With MACE-MPA-0 (machine-learned potential), we obtain for a neutral boron vacancy defect (Vac_B) (site 1 of 2) in Ga₄B₂As₅Sb (#156) (36-atom simulation cell, with respect to the elemental phases) an E_form of -0.1 eV. With HSE12, we obtain for Sn₆InCu₃Au₂ (#164) a calculated VBM–CBM gap of 0.0 eV. Calculations on a neutral tungsten vacancy defect (Vac_W) in WYN₃ (#63) (supercell of 30 atoms) with GGA-PBEsol (remark: doubtful: the moment doesn't fit the electron count, so bands are partly filled on this k-mesh) yield a total spin moment m_s of the cell of 5.494 μB and a maximum spin magnetic moment on a single atom of 1.241 μB. Calculations on the RhLaPF(100) surface (#129) (3.9 Å thick film) with GGA-PBEsol yield a surface formation energy of 1.1 J/m^2. With HSE, we obtain for the Sn₂PbCs₂Te₄(010) surface (#12) (8.8 Å thick film) an ionization potential of 4.8 eV. Calculations on Sc₆S₂Se (#12) with SG4 (remark: doubtful: it includes the strain energy of another functional's geometry) yield a heat of formation of -1.1 eV atom⁻¹. With r²SCAN, we obtain for the (100) surface of NbSiSb (P4/nmm) (9.1 Å film) a surface formation energy of 1.7 J/m^2. Calculations on GaNi₂Ca₂C (#71) with MACE-MPA-0 (machine-learned potential) yield a heat of formation of -0.3 eV atom⁻¹. With GGA-PBEsol, we obtain for a zirconium substitutional on calcium (Zr_Ca) in Pt₃IrCa₂Si₄ (#21) (site fraction 1/6) a N(E) within ~0.4 eV of E_F of 0.368 states/eV per atom. Calculations on a neutral O interstitial in Ca2La4As3N2 (I4/mmm) (33-atom cell) with HSE yield a N(E) within ~0.4 eV of E_F of 0.123 states/eV per atom. With HSE, we obtain for the K₃H₂F(100) surface (#71) (9.7 Å thick film) an ionization potential of 4.1 eV. With GGA-PBEsol, we obtain for a (110)-oriented slab of Fe₂MnGe (t ≈ 8 Å, outermost Fe atoms replaced with Co) a calculated VBM–CBM gap of 0.0 eV. Calculations on the (11-20) surface of HfTe (P-6m2) (9.2 Å film) with HSE yield a N(E) within ~0.2 eV of E_F of 0.385 states/eV per atom. With r²SCAN, we obtain for the Al₃Co₂Mn(110) surface (#123) (4.0 Å thick film) (remark: doubtful) a surface formation energy of 2.0 J/m^2. Calculations on InBi₂ScO₆ (#146) with HSE yield a heat of formation of -1.9 eV atom⁻¹. Calculations on a calcium substitutional on titanium (Ca_Ti) in A15 PtTi₃ (site fraction 1/24) with SOGGA yield a N(E) within ~0.4 eV of E_F of 1.296 states/eV per atom. With r²SCAN, we obtain for a silicon substitutional on phosphorus (Si_P) in In₇P₃As₄ (#146) (site fraction 1/6) a length of lattice vector a of 11.26 angstrom, a c lattice constant of 10.46 angstrom, an avg. dopant–NN distance (4 neighbors) of 2.565 angstrom and a relative variation of the volume per atom of 0.514 %. Calculations on the PdBaP(11-20) surface (#187) (10.4 Å thick film) with r²SCAN yield a vacuum work function of 3.1 eV. With PET-OMat-S (machine-learned potential), we obtain for a chromium substitutional on titanium (Cr_Ti) (site 2 of 2) in MoWTi₂C₃ (#1) (site fraction 1/8) a ΔE_sub of 2.2 eV. Calculations on the (010) surface of HgZn2Se3 (Cc) (6.2 Å film) with GGA-PBEsol yield a surface formation energy of 0.3 J/m^2. With OFR2, we obtain for Cr₃Si (#223) a N(E) within ~0.4 eV of E_F of 0.672 states/eV per atom. With GAM, we obtain for an antimony substitutional on sulfur (Sb_S) (next to 4 Zn) in Zn₄Mg₃S₂Se₅ (#160) (site fraction 1/6) (remark: doubtful: it includes the strain energy of another functional's geometry) a ΔE_sub of 2.5 eV. With r²SCAN, we obtain for the (110) surface of RuIr (I41/amd) (5.4 Å film) a N(E) within ~0.2 eV of E_F of 1.147 states/eV per atom. With SevenNet-0 (machine-learned potential), we obtain for a zinc substitutional on gallium (Zn_Ga) (6-fold site) in AlGa₈Ni₆ (#148) (site fraction 1/16) a ΔE_sub of 0.3 eV. With LDA, we obtain for a nitrogen substitutional on phosphorus (N_P) (site 1 of 4) in AlGa₅P₆ (#25) (site fraction 1/12) (remark: doubtful: it includes the strain energy of another functional's geometry) a ΔE_sub of -0.3 eV. With GGA-PBEsol, we obtain for the Al₂GaP₃(10-10) surface (#157) (11.6 Å thick film) an electron affinity (EA) of 4.1 eV. With r²SCAN+rVV10, we obtain for the (100) surface of BaAuNiSn2 (P4/nmm) (9.4 Å film) a vacuum work function of 3.7 eV. With GGA-PBEsol, we obtain for NiSc₂Mg (#123) a N(E) within ~0.4 eV of E_F of 0.828 states/eV per atom. Calculations on the Ni₄Rh(110) surface (#139) (3.6 Å thick film) with GGA-PBEsol yield a surface formation energy of 2.6 J/m^2. With r²SCAN, we obtain for the VNbC(010) surface (#12) (4.5 Å thick film) an average nearest-neighbor distance of 2.027 angstrom, a distance between the top and bottom atomic planes of the slab of 3.020 angstrom and a shortest interatomic distance of 1.985 angstrom. With r²SCAN, we obtain for a neutral cobalt vacancy defect (Vac_Co) in AlNiCoFe (#216) (supercell of 32 atoms) (remark: doubtful) a total spin moment m_s of the cell of 41.06 μB. With r²SCAN+D3(BJ)-ATM, we obtain for a neutral Pt-on-Sn antisite in Pt9InSn2 (P4/mmm) (24-atom cell) a N(E) within ~0.4 eV of E_F of 0.760 states/eV per atom.